methylated amorphous SiO₂ as a model for SiOCH, with 2.8 Si–CH₃ nm⁻² and 1.4 OH nm⁻², reaction O-H* + PH3 → O-PH2* + H2, lateral cell area 1.45 nm², under 10 Pa of gas
functional: transition-state theory on optB88-vdW//r2SCAN+rVV10
remark: r2SCAN+rVV10 missed its lab check on sticking probabilities; one patch of a glass that a learned potential made; the slab may have a lower form
Arrhenius activation energy of the reaction from the adsorbed state (250 °C): 2.81 eV
log10 of the rate constant of the reaction from the adsorbed state in s⁻¹ (250 °C): -15.9
log10 of the reverse rate constant in s⁻¹ (250 °C): -13.7
log10 of the reaction probability per collision (250 °C): -26.6

amorphous Si₃N₄, surface groups: 4.3 NH₂/nm² + 4.3 NH/nm², reaction C6H5S* + H2 → PhSH + H* at a full inhibitor layer of benzenethiol (bound by PhSH + NH2* → C6H5S* + NH3; 3.4 per nm²), lateral cell area 1.16 nm², under 10 Pa of gas
functional: transition-state theory on r2SCAN+rVV10
remark: this method missed its lab check on layers' densities and losses; its edge-sharing tetrahedra may be unusually reactive; one patch of a glass that a learned potential made; the slab has a lower form
Arrhenius activation energy of the reaction from the adsorbed state (250 °C): 2.16 eV
log10 of the prefactor of the reaction from the adsorbed state in s⁻¹ (250 °C): 10.5
log10 of the rate constant of the reaction from the adsorbed state in s⁻¹ (250 °C): -10.3
log10 of the reverse rate constant in s⁻¹ (250 °C): -5.0
Arrhenius activation energy of desorption of the gaseous product (250 °C): 0.64 eV
log10 of the prefactor of desorption of the gaseous product in s⁻¹ (250 °C): 16.8

hydroxylated monoclinic ZrO₂(-111) with 4.5 bridging OH nm⁻², reaction O-H* + Ru(EtCp)2 → O-Ru(EtCp)* + EtCpH (Ru(EtCp)2 = bis(ethylcyclopentadienyl)ruthenium) at a full inhibitor layer of (dimethylamino)trimethylsilane (bound by SiMe3(NMe2) + H* → SiC3H9* + C2H7N; 3.0 per nm²), less one molecule per cell,, lateral cell area 1.33 nm², under 10 Pa of gas
functional: transition-state theory on ωB97M-V//r2SCAN+rVV10
remark: not checked against measurements; with estimated vibrations
Arrhenius activation energy of the reaction from the adsorbed state (250 °C): 3.63 eV
log10 of the rate constant of the reaction from the adsorbed state in s⁻¹ (250 °C): -22.5
log10 of the reverse rate constant in s⁻¹ (250 °C): 6.6
log10 of the reaction probability per collision (250 °C): -29.6

clean tungsten (110) surface, reaction Mo(C6H6)2 → C12H11Mo* + H* (by C-H scission) at a full inhibitor layer of aniline (bound by aniline → C6H6N* + ½ H2; 2.0 per nm²), less one molecule per cell,, lateral cell area 1.48 nm², under 10 Pa of gas
functional: transition-state theory on r2SCAN+rVV10
remark: not checked against measurements; an unconfirmed saddle; with estimated vibrations
Arrhenius activation energy of the reaction from the adsorbed state (250 °C): 0.06 eV
log10 of the prefactor of the reaction from the adsorbed state in s⁻¹ (250 °C): 13.1
log10 of the rate constant of the reaction from the adsorbed state in s⁻¹ (250 °C): 12.5
log10 of the reverse rate constant in s⁻¹ (250 °C): 3.9

amorphous MoO3 with 4.1 OH per nm² (a model of molybdenum's native oxide), reaction O-H* + MoO2Cl2 → O-MoO2Cl* + HCl at a full inhibitor layer of aniline (bound by aniline + OH* → C6H6N* + H2O; 2.7 per nm²), 1.46 nm² cell, gas at 10 Pa
functional: transition-state theory on optB88-vdW//r2SCAN+rVV10
remark: not checked against measurements; from a constrained structure, not a true saddle; one patch of a glass that a learned potential made; with estimated vibrations
Arrhenius activation energy of the reaction from the adsorbed state (400 °C): 0.94 eV
log10 of the rate constant of the reaction from the adsorbed state in s⁻¹ (400 °C): 6.2
log10 of the reverse rate constant in s⁻¹ (400 °C): 8.0
log10 of the reaction probability per collision (400 °C): -5.3

amorphous Al2O3 with 7.2 OH per nm², reaction O-H* + Mo(NtBu)2(NMe2)2 → O-Mo(NtBu)2(NMe2)* + HNMe2 (Mo(NtBu)2(NMe2)2 = bis(tert-butylimido)bis(dimethylamido)molybdenum) at a full inhibitor layer of (dimethylamino)trimethylsilane (bound by SiMe3(NMe2) + H* → SiC3H9* + C2H7N; 2.7 per nm²), less one molecule per cell,, 1.11 nm² cell, gas at 10 Pa
functional: transition-state theory on r2SCAN+rVV10
remark: not checked against measurements; crowded by its periodic images; from a constrained structure, not a true saddle; one patch of a glass that a learned potential made; the slab has a lower form; the true top may be higher; with estimated vibrations
Arrhenius activation energy of the reaction from the adsorbed state (250 °C): 0.74 eV
log10 of the prefactor of the reaction from the adsorbed state in s⁻¹ (250 °C): 10.2
log10 of the rate constant of the reaction from the adsorbed state in s⁻¹ (250 °C): 3.0

clean ruthenium (0001) surface, reaction [C2H2N3]H* + HfCp(NMe2)3 → [C2H2N3]Hf(C5H5)(NMe2)2* + HNMe2 (HfCp(NMe2)3 = (cyclopentadienyl)tris(dimethylamido)hafnium) at a full inhibitor layer of 1,2,4-triazole (bound by triazole → C2H3N3*; 3.8 per nm²), less one molecule per cell,, lateral cell area 1.57 nm², under 10 Pa of gas
functional: transition-state theory on rev-vdW-DF2//r2SCAN+rVV10
remark: not checked against measurements; an unconfirmed saddle; with estimated vibrations
Arrhenius activation energy of the reaction from the adsorbed state (250 °C): 0.26 eV
log10 of the rate constant of the reaction from the adsorbed state in s⁻¹ (250 °C): 5.8
log10 of the reverse rate constant in s⁻¹ (250 °C): 7.1
log10 of the reaction probability per collision (250 °C): -4.3

clean molybdenum (110) surface, reaction WF6 → WF5* + F*, lateral cell area 1.12 nm², under 10 Pa of gas
functional: transition-state theory on r2SCAN+rVV10
remark: this method missed its lab check on sticking probabilities; a higher saddle may lie on the way; a lower path may exist; the adsorbed molecule has a nearly broken bond
Arrhenius activation energy of the reaction from the adsorbed state (250 °C): 0.68 eV
log10 of the prefactor of the reaction from the adsorbed state in s⁻¹ (250 °C): 12.7
log10 of the rate constant of the reaction from the adsorbed state in s⁻¹ (250 °C): 6.2
log10 of the forward rate per site in s⁻¹, ignoring the reverse reaction (250 °C): 4.1

amorphous TiO₂ film surface with an areal OH density of 4.1/nm², reaction O-H* + Mo(PhEt)2 → O-Mo(PhEt)(PhEt·H)* (Mo(PhEt)2 = bis(ethylbenzene)molybdenum), lateral cell area 1.46 nm², under 10 Pa of gas
functional: transition-state theory on rev-vdW-DF2//r2SCAN+rVV10
remark: this method missed its lab check on sticking probabilities; a lower path may exist; a spin crossing wasn't calculated; a structure isn't fully relaxed; an electron probably moves on adsorption; its electronic state is in doubt; one patch of a glass that a learned potential made; the adsorbed molecule is an ion; the path was followed in a higher electronic state
Arrhenius activation energy of the reaction from the adsorbed state (250 °C): 1.25 eV
log10 of the rate constant of the reaction from the adsorbed state in s⁻¹ (250 °C): 0.4
log10 of the forward rate per site in s⁻¹, ignoring the reverse reaction (250 °C): -1.6

amorphous HfO₂ film surface with an areal OH density of 6.7/nm², reaction O-H* + ZrCl4 → O-ZrCl3* + HCl, lateral cell area 1.19 nm², under 10 Pa of gas
functional: transition-state theory on HSE06-D3(BJ)//r2SCAN+rVV10
remark: r2SCAN+rVV10 missed its lab check on sticking probabilities; includes a surface proton's move; one patch of a glass that a learned potential made; with estimated vibrations
Arrhenius activation energy of the reaction from the adsorbed state (250 °C): 0.94 eV
log10 of the rate constant of the reaction from the adsorbed state in s⁻¹ (250 °C): 3.8
log10 of the reverse rate constant in s⁻¹ (250 °C): 11.2

AlN(0001) with 3/4 ML NH₂ and 1/4 ML NH₃ on the top-layer Al atoms, reaction N-H* + MoOCl4 → N-MoOCl3* + HCl, lateral cell area 1.00 nm², under 10 Pa of gas
functional: transition-state theory on r2SCAN+rVV10
remark: this method missed its lab check on sticking probabilities; an electron probably moves on adsorption; other bonds change too; the adsorbed molecule is an ion; the polar slab has an unscreened field
Arrhenius activation energy of the reaction from the adsorbed state (250 °C): 0.66 eV
log10 of the prefactor of the reaction from the adsorbed state in s⁻¹ (250 °C): 11.6
log10 of the rate constant of the reaction from the adsorbed state in s⁻¹ (250 °C): 5.2

bare TiN(100), reaction Ru(dmbd)(CO)3 → Ru(dmbd)(CO)2* + CO* (Ru(dmbd)(CO)3 = tricarbonyl(2,3-dimethylbutadiene)ruthenium) at a full inhibitor layer of trimethoxy(propyl)silane (bound by Si(nPr)(OMe)3 → SiC5H13O2* + CH3O*; 1.7 per nm²), 1.78 nm² cell, gas at 10 Pa
functional: transition-state theory on r2SCAN+rVV10
remark: not checked against measurements; an unconfirmed saddle; its electronic state is in doubt; with estimated vibrations
Arrhenius activation energy of the reaction from the adsorbed state (250 °C): 1.46 eV
log10 of the prefactor of the reaction from the adsorbed state in s⁻¹ (250 °C): 11.8
log10 of the rate constant of the reaction from the adsorbed state in s⁻¹ (250 °C): -2.2
log10 of the forward rate per site in s⁻¹, ignoring the reverse reaction (250 °C): -12.0